DFT results

According to r2SCAN, SnNb5 in #12 has a unit cell dimension a of 4.626 Å, a lattice parameter b of 13.80 Å and a cell length c of 3.480 Å.